Na2MnAuBr6 [#1] | r2SCAN+U+rVV10 | mean Bader basin volume (Na) 9.8 Å³ | mean Bader basin volume (Mn) 11.4 Å³ | mean Bader basin volume (Au) 28.2 Å³ | mean Bader basin volume (Br) 36.2 Å³